Calculated properties

A surface Pd atom (bonded to 9 Pd, and to Ti of the adsorbate; level with the adsorbate-free surface's top heavy atom; one of 3 alike) beside the adsorbed product of the step TiCl4 → TiCl3* + Cl* on bare Pd(111) (coverage 0.95 per nm²) was studied in PBEsol ΔSCF on r2SCAN+rVV10 geometries (remark: its lab check passed, but had no case like this; the product may have lower forms), where its Pd 3d5/2 binding energy (referenced to the Fermi level, calibrated to one measured line) equals 335.36 eV and its Pd 3d5/2 CLS relative to the substrate component equals 0.27 eV.